First-principles data

## Ni4CoFe5 (space group P4/mmm, tetragonal), Li_Ni center (site 2 of 2), 25% Li substitution
PBEsol+DMFT results
maximum dynamically screened moment of a d shell in the paramagnetic state: 2.121 Bohr magnetons
largest unscreened (instantaneous) d-shell local moment: 2.511 Bohr magnetons

## diamond-cubic germanium, Mo_Ge center, 1 out of 54
PBEsol+DMFT results
maximum dynamically screened moment of a d shell in the paramagnetic state: 2.043 Bohr magnetons
largest unscreened (instantaneous) d-shell local moment: 2.541 Bohr magnetons

## CrZrGe (space group P-62m, hexagonal)
PBEsol+DMFT results
maximum dynamically screened moment of a d shell in the paramagnetic state: 1.795 Bohr magnetons
largest unscreened (instantaneous) d-shell local moment: 2.659 Bohr magnetons
QP mass enhancement: 3.070

## Cu6InO8 (space group Fm-3m)
PBEsol+DMFT results
maximum dynamically screened moment of a d shell in the paramagnetic state: 0.559 Bohr magnetons
largest unscreened (instantaneous) d-shell local moment: 0.902 Bohr magnetons

## A15 AuV3 (space group Pm-3n, cubic), Lu_Au center, 1 out of 8
PBEsol+DMFT results
maximum dynamically screened moment of a d shell in the paramagnetic state: 0.506 Bohr magnetons
largest unscreened (instantaneous) d-shell local moment: 2.001 Bohr magnetons

## RhIr6Ti (space group Fm-3m, cubic), Au_Rh center, 1 out of 4
PBEsol+DMFT results
maximum dynamically screened moment of a d shell in the paramagnetic state: 0.097 Bohr magnetons
largest unscreened (instantaneous) d-shell local moment: 1.563 Bohr magnetons

## Fe3MnB4 (space group Pc, monoclinic)
PBEsol+DMFT results
maximum dynamically screened moment of a d shell in the paramagnetic state: 1.409 Bohr magnetons
largest unscreened (instantaneous) d-shell local moment: 2.265 Bohr magnetons

## NiMnSe2S2 (space group Cm, monoclinic)
PBEsol+DMFT results
maximum dynamically screened moment of a d shell in the paramagnetic state: 2.766 Bohr magnetons
largest unscreened (instantaneous) d-shell local moment: 3.083 Bohr magnetons

## (11-20) CrLiSe2 surface (space group R-3m, rhombohedral), slab thickness = 14.6 Å
PBEsol+DMFT results
maximum dynamically screened moment of a d shell in the paramagnetic state: 3.318 Bohr magnetons
largest unscreened (instantaneous) d-shell local moment: 3.519 Bohr magnetons

## CoFeMn2N4 (space group I-4, tetragonal)
PBEsol+DMFT results
maximum dynamically screened moment of a d shell in the paramagnetic state: 0.841 Bohr magnetons
largest unscreened (instantaneous) d-shell local moment: 2.113 Bohr magnetons

## gamma′-tetracobalt nitride, Cl_N center, 1 out of 8
PBEsol+DMFT results
maximum dynamically screened moment of a d shell in the paramagnetic state: 1.629 Bohr magnetons
largest unscreened (instantaneous) d-shell local moment: 1.896 Bohr magnetons

## FeTa4P (space group P4/mcc, tetragonal), neutral P_Fe center, supercell size: 24 atoms
PBEsol+DMFT results
maximum dynamically screened moment of a d shell in the paramagnetic state: 0.217 Bohr magnetons
largest unscreened (instantaneous) d-shell local moment: 1.735 Bohr magnetons